A C atom (in C6H19HfInN3O2; bonded to 3 H and N; 1.3 Å above the adsorbate-free surface's top heavy atom) of the adsorbed product of the step In-O-H* + Hf(NMe2)4 → In-O-Hf(NMe2)3* + HNMe2 (earlier: InMe3 binds at O-H and loses Me as CH4, then H2O replaces the grafted group's Me with OH, releasing CH4 (twice)) on α-cristobalite SiO₂(101) surface with 4.9 single silanol groups per nm² (0.61 nm⁻² coverage) was studied in r2SCAN+rVV10 (remark: the product may have lower forms), where its shortest C–H bond length equals 1.09 angstrom, its longest C–H bond equals 1.10 angstrom and its interatomic distance between bonded C and N atoms equals 1.45 angstrom.
Within r2SCAN+rVV10, a C atom (bonded to 2 H and 2 C; one of 2 alike) of intact adsorbed BuOH on amorphous HfO2 with 6.7 OH per nm² (coverage 0.84 per nm²) (remark: one small patch, and a learned potential made the glass) is found to have a shortest C–H bond length of 1.09 angstrom, a longest C–H bond of 1.10 angstrom, a C–C bond length of 1.52 angstrom and a height z (z = 0 at the top heavy atom of the adsorbate-free surface) of -0.3 angstrom.
Within r2SCAN+rVV10, a C atom (in C9H9O3Ru; bonded to 2 H, C and Ru, and to Ru of the surface) of the adsorbed product of the step Ru(dmbd)(CO)3 → C9H9O3Ru* + H* (Ru(dmbd)(CO)3 dissociates at a C-H bond of one of the diene's methyls; dmbd = 2,3-dimethylbutadiene) on clean (0001) surface of ruthenium (0.99 nm⁻² coverage) (remark: the product may have lower forms) is found to have a shortest C–H bond length of 1.08 angstrom, a longest C–H bond of 1.11 angstrom, a C–C bond length of 1.46 angstrom, an interatomic distance between bonded C and Ru atoms of 2.23 angstrom, an adsorbate–substrate bond distance d(C–Ru) of 2.37 angstrom and a height z (z = 0 at the top heavy atom of the adsorbate-free surface) of 2.4 angstrom.